Calculations on tetragonal Cu3GaO8Sr4 (I4/mmm, No. 139) with DFT-r2SCAN yield a site magnetic moment (max.) of 0.45 Bohr magnetons, a saturation magnetisation μ_0M_s of 0.00 T and an energy gain of the FM state over the most stable alternative spin configuration of -65 meV per magnetic atom.
Calculations on Hf3BN (P21/m) with DFT-PBEsol yield a mean atomic volume of 14 A^3/atom.